Simulation summary

hexagonal Cu3Si (tricopper silicide) [P6_3/mmc], (0001) facet, 8.1 Å thick layer | LDA (remark: doubtful) | work function 5.11 eV
NaIrPb2O6 [R3] | LDA | density of states within about 0.4 eV of the Fermi level 0.387 states/eV per atom
HfZr2N [Immm] | HSE06 | calculated band gap 0.00 eV
Cr7Co [Im-3m], far pair | mBEEF (remark: doubtful: it includes the strain energy of another functional's geometry) | interaction energy of the pair (negative for attraction) 4.176 eV
BaSrPtZn [R3m] | r2SCAN+SOC | density of states within about 0.2 eV of the Fermi level 0.602 states/eV per atom
orthorhombic Hf-Ti-Bi compound Hf3TiBi4 [Pmmn], neutral V(Hf) center (next to 5 Bi, 3 Hf and 1 Ti), 32-atom simulation cell | HSE06+D3(BJ) | density of states within about 0.4 eV of the Fermi level 0.516 states/eV per atom
Ta2MnRu3 [P4/mmm] | PBEsol+DMFT | largest lasting moment of a d shell in the paramagnet 3.802 μB | largest instantaneous moment of a d shell 3.925 μB
monoclinic magnesium mercury selenide (MgHgSe2) [P2_1/m], neutral V(Mg) center, relative to the pure elements, supercell of 32 atoms | r2SCAN | formation energy 4.51 eV
α-uranium oxide tetrafluoride | HSE06 | calculated widest gap near the Fermi level 4.935 eV | calculated gap between filled and empty levels 4.935 eV
tetragonal sodium aluminum silicide (NaAlSi) [P4/nmm], (100) facet, 12.3 Å thick layer | r2SCAN | mean distance to the nearest neighbour 2.700 Å | distance between the film's outermost nuclei 10.29 Å | shortest distance between two atoms 2.428 Å
tetragonal hafnium titanium carbide (HfTi4C5) [I4/m], (110) facet, 9.8 Å thick layer | r2SCAN | work function 4.26 eV
orthorhombic magnesium palladium gold phosphide (Mg4Pd9AuP4) [Cmmm], middle pair | optB88-vdW | density of states within about 0.4 eV of the Fermi level 0.256 states/eV per atom
Ca2AsH [P4/nmm] | PBEsol | elastic constant C33 142.5 GPa | elastic constant C44 31.33 GPa | Poisson's ratio (Hill average) 0.201 | longitudinal speed of sound in a polycrystal 5.522 km/s | transverse speed of sound in a polycrystal 3.378 km/s | elastic Debye temperature 413.8 K
SrLa2Cu4Ag2 [Amm2] | r2SCAN | density 6.827 g/cm³ | mean distance to the nearest neighbour 2.726 Å | lattice constant a 3.947 Å | lattice constant b 13.39 Å | lattice constant c 7.689 Å | mean distance from Cu to its 3 nearest neighbours 2.547 Å
tetragonal SiGe [P-4m2], C(Ge) center (next to 2 Ge and 2 Si), site fraction 1/32 | PBEsol | substitution energy 1.64 eV
tetragonal Sc-Cu-Zn compound Sc3Cu2Zn [P4/mmm] | AM05 | density of states within about 0.4 eV of the Fermi level 0.884 states/eV per atom
cubic V-Mn-Al compound VMnAl2 [F-43m], (110) facet, 16.6 Å thick layer | PBEsol | largest spin moment on one atom 1.786 μB
V4C3 [Cmmm], neutral V vacancy (4-fold site), 28-atom cell, C-rich | TM (remark: doubtful: it includes the strain energy of another functional's geometry) | formation energy 3.17 eV
V2AlN [R-3m] | r2SCAN-L | density of states within about 0.2 eV of the Fermi level 1.052 states/eV per atom | mean Fermi velocity 2.340 10⁵ m/s
hcp gold, (11-20) facet, 7.2 Å thick layer | r2SCAN (remark: doubtful: the k-mesh, or the interpolation on it, may be too coarse) | work function 5.00 eV; vs experiment: Au (Fm-3m): work function 5.1 eV (photoelectric)
tetragonal Nb-Cu-Al compound NbCuAl [I4mm], (100) facet, 8.6 Å thick layer | MACE-MPA-0 (machine-learned potential) | surface energy 1.89 J/m²
trigonal nickel copper antimonide (NiCuSb2) [P-3m1], (10-10) facet, 14.0 Å thick layer | LDA | work function 4.66 eV
trigonal Ac2S2Te [P-3m1], (11-20) facet, 7.3 Å thick layer | HISS | calculated band gap 2.49 eV
rhombohedral Sr-Ca-Zn-Ga compound SrCa2Zn8Ga [R-3m] | r2SCAN | formation energy -0.29 eV per atom
HfZr2S4Se2 [P-3m1], neutral Se-on-S antisite (next to 3 Zr), 36-atom cell | HSE06+D3(BJ) | calculated widest gap near the Fermi level 1.132 eV | calculated gap between filled and empty levels 1.132 eV
monoclinic Ir-Cu-Al compound Ir3CuAl3 [Cm] | HSE06 | density of states within about 0.4 eV of the Fermi level 0.417 states/eV per atom
Ca2Ta3NbRu6 [I4mm] | HSE12s | density of states within about 0.4 eV of the Fermi level 0.337 states/eV per atom | energy of mixing from CaNb2Ru3 and CaTa2Ru3 in the P4/mmm structure 0.532 meV/atom
double perovskite strontium aluminum niobate, Zn(Al) center, site fraction 1/4 | PBEsol | calculated widest gap near the Fermi level 2.878 eV | calculated gap between filled and empty levels 0.000 eV
cubic ZnN2O6 [Pa-3] | PBEsol | formation energy -0.67 eV per atom; vs experiment: formation enthalpy -483.7 kJ/mol (298 K)
trigonal Al3PAsSb [P3m1], neutral V(As) center (site 1 of 2), relative to the pure elements, supercell of 48 atoms | LDA (remark: doubtful) | formation energy 3.80 eV
LaPdMnGe2 [I-4m2], neutral Pd-on-Ge antisite, 25-atom cell, from the pure elements | r2SCAN | formation energy 0.78 eV
full-Heusler Co2FeAl, Cu(Al) center, site fraction 1/8 | PBEsol+DMFT | largest lasting moment of a d shell in the paramagnet 2.541 μB | largest instantaneous moment of a d shell 2.760 μB